Simulation summary

compound; space group; case; method; remark; result
tetragonal Sr2HfMnO6; P4/mmm; -2.4% (001) biaxial strain; PET-OMat-S (machine-learned potential); not the ground state; "E_strained − E_unstrained 16.68 meV per atom; average in-plane normal stress (+ tensile, − compressive) -8.963 GPa"
tetragonal BaCaW2O8; I-4; external pressure of 10 GPa; SCAN; -; CBM effective mass 2.14 m_e